First-principles data

| formula | symmetry | system | functional | remark | result |
|---|---|---|---|---|---|
| In₂Al₅P₂As₅ | Cm | neutral missing As atom (site 4 of 5), 42-atom simulation cell | HSE06 | doubtful: the run may have ended in a false, metastable or unconverged electronic or spin state | calculated largest energy gap near the Fermi level 0.818 eV; calculated HOMO-LUMO gap 0.000 eV; total magnetic moment per cell 0.500 μ_B; largest on-site spin moment 0.058 μ_B |
| In₅Al₂As₄Sb₃ | Cm | - | HSE06 | - | calculated largest energy gap near the Fermi level 0.454 eV; calculated HOMO-LUMO gap 0.454 eV |